We ran PET-OMat-S (machine-learned potential) on Ge₂BiSb₃Te₄Se₄ [Cm, monoclinic] (remark: doubtful: the cell and its end members may not have kept one structure) and found that its E_mix (ref. Ge₂BiSb₃Te₈ and Ge₂BiSb₃Se₈, both Cm) is 26.90 meV per atom.

When Ge₂BiSb₃Te₂Se₆ [Cm, monoclinic] is calculated with GGA-PBEsol (remark: doubtful: the cell and its end members may not have kept one structure), the E_mix (ref. Ge₂BiSb₃Te₈ and Ge₂BiSb₃Se₈, both Cm) is 6.745 meV per atom.

We ran PET-OMat-S (machine-learned potential) on Ge₂BiSb₃Te₅Se₃ [Cm, monoclinic] (remark: doubtful: the cell and its end members may not have kept one structure) and found that its E_mix (ref. Ge₂BiSb₃Te₈ and Ge₂BiSb₃Se₈, both Cm) is 12.50 meV per atom.